At the r²SCAN level, the (101) surface of orthorhombic ZrVW (space group Imma) shows a surface energy of 2.6 J/m2. At the r²SCAN+rVV10 level, the (100) surface of orthorhombic Ga3SiCN3 (space group Pmn21) shows a surface energy of 2.4 J/m2. According to r²SCAN, the (0001) surface of rhombohedral CaBi2Se4 (space group R-3m) has a surface energy of 0.0 J/m2. According to r²SCAN, the (110) surface of inverse perovskite Sc3AlC has a surface energy of 1.9 J/m2. According to optB88-vdW, the (001) surface of SbTeSe4 (space group P2/m) has a surface energy of 0.2 J/m2. At the r²SCAN level, the (041) surface of orthorhombic YTeF (space group Cmcm) shows a surface energy of 0.4 J/m2. According to r²SCAN+U, the (001) surface of tetragonal SrV4O9 (space group P4/n) has a surface energy of 0.5 J/m2. According to r²SCAN+rVV10, the (10-11) surface of rhombohedral Sr2Mg17 (space group R-3m) has a surface energy of 0.8 J/m2. At the r²SCAN level, the (111) surface of triclinic ordered Hf0.75Zr0.25O2 (space group P-1) shows a surface energy of 1.5 J/m2. At the r²SCAN+rVV10 level, the (321) surface of tetragonal Tl2ZnSiTe4 (space group I-42m) shows a surface energy of 0.4 J/m2. According to r²SCAN, the (061) surface of orthorhombic LaNi2Si (space group Cmcm) (non-spin-polarized) has a surface energy of 1.3 J/m2. According to r²SCAN, the (100) surface of triclinic Ca7Ag(O2)8 (space group P1) has a surface energy of 0.5 J/m2.